Q: What does r²SCAN give for monoclinic ZrTi2NbN4 (space group #10)?
A: The free-carrier plasma energy without interband screening is 6.93 eV, the lowest of the three principal unscreened plasma energies is 6.45 eV, the lowest-energy plasmon is 15.31 eV, the −ε1/ε2 at 633 nm is 3.4, the solar-weighted absorptance of an optically thick sample is 19 % and the luminous transmittance T_lum for a 10 nm thin film is 58 %.

Task: estimate the r²SCAN result for hexagonal Ta2V3Mn (space group #194).
Answer: free-carrier plasma energy without interband screening 3.21 eV, lowest of the three principal unscreened plasma energies 3.14 eV, lowest-energy plasmon 9.92 eV, solar-weighted absorptance of an optically thick sample 39 %, luminous transmittance T_lum for a 10 nm thin film 11 % and hyperbolic window width 0.00 eV

Task: estimate the r²SCAN result for tetragonal CoCuGe (space group #129).
Answer: free-carrier plasma energy without interband screening 3.30 eV, lowest of the three principal unscreened plasma energies 2.43 eV, lowest-energy plasmon 17.48 eV, −ε1/ε2 at 633 nm 0.16, solar-weighted absorptance of an optically thick sample 41 % and luminous transmittance T_lum for a 10 nm thin film 22 %

Q: What does r²SCAN give for Mg6Ag5In (space group Immm)?
A: The free-carrier plasma energy without interband screening is 7.07 eV, the lowest of the three principal unscreened plasma energies is 6.69 eV, the lowest-energy plasmon is 8.88 eV, the −ε1/ε2 at 633 nm is 1.1, the solar-weighted absorptance of an optically thick sample is 19 % and the luminous transmittance T_lum for a 10 nm thin film is 19 %.

Q: What does r²SCAN give for rhombohedral SrNi2IrGa4 (space group #166)?
A: The free-carrier plasma energy without interband screening is 4.23 eV, the lowest of the three principal unscreened plasma energies is 2.01 eV, the lowest-energy plasmon is 13.95 eV, the −ε1/ε2 at 633 nm is 0.25, the solar-weighted absorptance of an optically thick sample is 46 % and the luminous transmittance T_lum for a 10 nm thin film is 34 %.

Q: What does r²SCAN give for orthorhombic Ca3Pd3Sn (space group #63)?
A: The free-carrier plasma energy without interband screening is 3.36 eV, the lowest of the three principal unscreened plasma energies is 2.36 eV, the lowest-energy plasmon is 10.92 eV, the −ε1/ε2 at 633 nm is 0.65, the solar-weighted absorptance of an optically thick sample is 38 % and the luminous transmittance T_lum for a 10 nm thin film is 43 %.

Task: estimate the r²SCAN result for YSn (space group Cmcm).
Answer: free-carrier plasma energy without interband screening 3.64 eV, lowest of the three principal unscreened plasma energies 2.21 eV, lowest-energy plasmon 13.69 eV, solar-weighted absorptance of an optically thick sample 52 %, luminous transmittance T_lum for a 10 nm thin film 30 % and hyperbolic window width 0.00 eV

Task: estimate the r²SCAN result for NiAu6Zn (space group P4/mmm).
Answer: free-carrier plasma energy without interband screening 6.40 eV, lowest of the three principal unscreened plasma energies 6.11 eV, −ε1/ε2 at 633 nm 1.0, solar-weighted absorptance of an optically thick sample 28 %, luminous transmittance T_lum for a 10 nm thin film 35 % and hyperbolic window width 0.00 eV